First-principles data

* L12 NbZn3 in Pm-3m, r2SCAN structure: r2SCAN + SOC areal ballistic conductance for transport normal to the (001) plane 0.491 ×10¹⁵ S/m², areal ballistic conductance for transport normal to the (110) plane 0.504 ×10¹⁵ S/m², areal ballistic conductance for transport normal to the (111) plane 0.478 ×10¹⁵ S/m²
* antimony–lead neutral-atom pair in isolation, state: lowest found, energy reference: free atoms: scalar-relativistic PBE0 (remark: not checked against measurements) energy relative to the separated atoms at R = 0.9 Å 576.3 eV, energy relative to the separated atoms at R = 1 Å 365.7 eV, energy relative to the separated atoms at R = 1.1 Å 233.3 eV
* amorphous indium gallium oxide with an atomic In:Ga ratio of 1:5, O atom (neighbours Ga at 1.83 Å (which has 4 O), Ga at 1.97 Å (5 O), In at 2.11 Å (4 O); 5.81 Å from the defect) at an O vacancy holding one H (charge 0; as H on metal; the missing O was bonded to 3 Ga; nearest metals Ga at 1.8 Å, Ga at 1.8 Å, Ga at 2.4 Å, Ga at 3.4 Å and Ga at 3.5 Å): LAK on r2SCAN geometries (remark: a learned potential made the glass; this form is never the stable one in HSE06) Ns↑ − Ns↓ in the atom's PAW sphere 0.006 electrons, np↑ − np↓ within the atomic PAW sphere 0.070 electrons
* the aqueous cleavage of the Si-Si bond of SiH(OH)-SiH2 in the ring SiH(OH)(SiH2)4 (a cluster model of amorphous silicon) by HF2⁻, 3 further explicit waters, etchant at 1 mol/L, associative path: ωB97M-V/C-PCM//B3LYP-D4 (remark: this method missed its lab check; the change with temperature is unreliable) lg(k/s⁻¹) per bond from Eyring theory at 80 °C and c(etchant) = 1 mol/L 4.3
* H transfer from HCOOH* to hfac* to form Hhfac* and HCOO* on the Ru(0001) surface, Hhfac: hexafluoroacetylacetone (enol), hfac: hexafluoroacetylacetonate: harmonic transition-state theory on r2SCAN+rVV10//rev-vdW-DF2 (remark: the same calculation in rev-vdW-DF2 missed its lab check on barriers; a lower minimum lies just before the saddle) log10 of the forward rate constant in s⁻¹ at 200 °C, per site at unit coverages 12.1, log10 of the forward rate constant in s⁻¹ at 300 °C, per site at unit coverages 12.1, log10 of the forward rate constant in s⁻¹ at 400 °C, per site at unit coverages 12.1
* the aqueous cleavage of the Ge-H bond of GeH(GeH3)F-H (a cluster model of germanium) by HF2⁻, 3 further explicit waters, etchant at 1 mol/L, direct path with no adduct: r2SCAN-D4/SMD//B3LYP-D4 (remark: this method missed its lab check) relative Gibbs energy of the pre-reactive complex (25 °C, separated reactants as zero) 18.2 kJ mol⁻¹, Gibbs energy of the transition state relative to the separated reactants (Ge-F forms, Ge-O forms, Ge-H breaks and 2 H transfers, 25 °C) 107.7 kJ/mol, Gibbs free energy of the product complex relative to the separated reactants at 25 °C -12.8 kJ mol⁻¹
* F dopant at the O site of amorphous In-Zn-O with cation ratio In:Zn = 1:5, O site originally coordinated by three Zn at 2.02, 2.04 and 2.05 Å and one In at 2.30 Å: r2SCAN meta-GGA (remark: a learned potential made the glass; not checked against measurements; one site in one model) reaction energy for filling the oxygen vacancy with ½F2 (charge state 0 → +1, Fermi level at the CBM, negative if favorable) -5.11 eV, reaction energy for filling the oxygen vacancy with ½F2 (charge state +2 → +1, Fermi level at the CBM, negative if favorable) -4.53 eV
* SiO2 on 4H-SiC(11-20), O atom (bonded to 2 Si at 1.63 to 1.64 Å with an angle of 138°; 2.7 Å from the defect's centre; 3.7 Å into the amorphous SiO2 from the interface) at interstitial C (charge 0; 4.7 Å into the amorphous SiO2 from the interface) in a stack: r2SCAN ΔSCF on HSE06 geometries (remark: atoms' shifts narrowly missed their lab check; one small model of the interface) O 1s chemical shift from the average binding energy in the bulk-like region of the amorphous SiO2 in the absence of the defect -0.05 eV
* Ti(CH3)Cl on the Al-terminated (110) surface of Al3Ti: rev-vdW-DF2 (remark: this method missed its lab check) E_form using solid Ti and CH4, HCl and H2 gases as references -1.58 eV
* intermediate in the aqueous cleavage of the Ge-Ge bond of GeH(SiH3)2-GeH3 (a cluster model of SiGe) by HF2⁻, 3 further explicit waters, etchant at 1 mol/L, direct path with no adduct; at this point: with the bond broken and a new group on the center: ωB97M-V/SMD//B3LYP-D4 WBI(Ge–Ge_leaving) 0.09, intrinsic atomic orbital (IAO) charge on the Ge center 0.45 e, intrinsic atomic orbital (IAO) charge of the departing germanium -0.30 e, new-bond Ge–F Wiberg index 0.45
* (0001)-oriented 4H-SiC whose topmost Si atoms each carry one OH, reaction OH* + aniline → NHPh* + H2O, supercell area 0.98 nm², p_gas = 10 Pa: transition-state theory on r2SCAN+rVV10 (remark: not checked against measurements; on the hexagonally stacked one of this polytype's two terraces; with estimated vibrations) Ea for desorption of the gaseous product (Arrhenius, 250 °C) 0.51 eV, log₁₀ of the Arrhenius prefactor for desorption of the gaseous reaction product, in s⁻¹, at 250 °C 16.5, log10 k in s⁻¹ for the product desorption step at 250 °C 11.6
* gaseous MoCl4⁺, doublet, cation of: molybdenum tetrachloride: ωB97X-D3(BJ) net atomic charge of molybdenum in the Hirshfeld scheme 0.78 e, Hirshfeld charge q(Cl) per atom 0.06 e, net Hirshfeld spin population at the Mo site 0.73, Hirshfeld ρs per Cl atom 0.07
* F adsorbed on clean RuAl(110), coverage 4.0 nm⁻², 1.00 nm² supercell: r2SCAN+rVV10 (remark: a rebuilt layer, which a real surface needn't reach; r2SCAN+rVV10's magnetism here may be an artefact) number of back bonds broken in the simulation cell 9
* bare Mo(110), MoO2Cl2 adsorbed on a full inhibitor layer of acetylacetone (enol) (bound by Hacac → C5H7O2* + ½ H2; 3.3 per nm²), 1.54 nm² cell: optB88-vdW//r2SCAN+rVV10 (remark: not checked against measurements; the adsorbed precursor is ionized, so this holds only at about one per cell) ΔE_ads for the molecularly adsorbed state (negative = stable) -0.83 eV
* low-density a-InGaZnO4 (ρ = 5.24 g/cm³), O atom (bonded to 2 In and 1 Ga at 1.79 to 2.12 Å), undefected host, quenched structure no. 3: r2SCAN meta-GGA (remark: such values missed their lab check; a learned potential made the glass) ¹⁷O quadrupolar coupling constant C_Q 5.09 MHz, asymmetry parameter of the nuclear quadrupole interaction 0.32
* OH-terminated monoclinic HfO2(-111) (2.3 terminal and 2.3 bridging OH nm⁻²), tetrakis(dimethylamido)hafnium adsorbed, supercell area 1.31 nm², p_gas = 10 Pa: transition-state theory on rev-vdW-DF2//r2SCAN+rVV10 (remark: not checked against measurements) log10 of the fractional coverage of physisorbed or chemisorbed intact molecules in equilibrium with the gas at 250 °C, not counting reactions -0.2
* the gas-phase reaction SiBr(CH3)3 → Si(CH3)3 + Br: r2SCAN-D4//PBE0-D3(BJ) (remark: not checked against measurements) heat of reaction, ΔH, at 298 K 410.6 kJ mol⁻¹
* Ir(211) slab with adsorbed atomic Si: rev-vdW-DF2 (remark: this method missed its lab check) formation energy referenced to gas-phase SiH4 and H2 -2.46 eV
* α-cristobalite SiO2(101) with 4.9 single silanols per nm², C atom (in C6H19AlN3; bonded to 3 H and N; C-N 1.48 Å; one of 2 alike) of reacted Al(NMe2)3 (turned into C6H19AlN3 (with H from the slab, on O)), coverage 0.61 per nm²: HSE06 ΔSCF on r2SCAN+rVV10 geometries (remark: its lab check passed, but had no case like this; other products may be lower) C 1s core-electron binding energy (CEBE) from the adsorbate-free substrate's vacuum level on a scale anchored to one measured line 291.88 eV
* the reaction Si(CH3)2(N(CH3)2)* → N(CH3)2* + Si(CH3)2* on W(110): optB88-vdW//rev-vdW-DF2 (remark: not checked against measurements) energy of reaction with all species adsorbed separately -0.02 eV
* amorphous Al2O3 with 7.2 OH per nm², C atom (in C2H4O; bonded to 3 H and C) of reacted MeCHO (bonded to the surface, from which H2O came loose), coverage 0.90 per nm²: r2SCAN ΔSCF on r2SCAN+rVV10 geometries (remark: not checked against measurements; one small patch, and a learned potential made the glass; the surface is metastable, as it has a lower form; other products may be lower) core-level C 1s binding-energy shift (relative to C bonded to 3 H and C in gaseous MeCHO) -1.64 eV, initial-state part of the C 1s shift (relative to C bonded to 3 H and C in gaseous MeCHO) -0.48 eV, final-state (screening) part of the C 1s shift (relative to C bonded to 3 H and C in gaseous MeCHO) -1.16 eV
* P-doped silica glass (PSG, atomic P/Si = 1/8, Si32P4O74 supercell), reaction P=O + H2O → P(OH)-OH of one molecule with one P=O bond, at one 1.46 Å bond picked as typical, with the attacked P bonded to 4 O, and the double bond's O to 1 P: PBE0-D3(BJ) on r2SCAN+rVV10 geometries (remark: the same calculation in r2SCAN+rVV10 missed its lab check on reaction energies; the glass is a bond-switching model) product-state energy with the free molecule plus empty glass as the zero of energy (negative = more stable) 0.41 eV
* gaseous MoCp(OMe), name: (cyclopentadienyl)(methoxo)molybdenum: ωB97M-V//ωB97X-D3(BJ) (remark: not checked against measurements) vertical ionization potential 6.19 eV, adiabatic ionization energy 6.01 eV, vertical electron affinity (VEA) 0.33 eV, EA_ad 0.41 eV, anion vertical electron detachment energy (VEDE) 0.38 eV
* germanium–osmium neutral-atom pair in isolation, head-on approach along the lowest potential curve found, at the stated c.m. energy: scalar-relativistic LDA (remark: not checked against measurements) r_min(E = 300 eV) 0.892 Å, r_min(E = 1000 eV) 0.666 Å, r_min(E = 3000 eV) 0.4936 Å